Calculations on TlAsTe2 in R3m with DFT (r2SCAN) yield a computed E_g (direct) of 0.777 eV.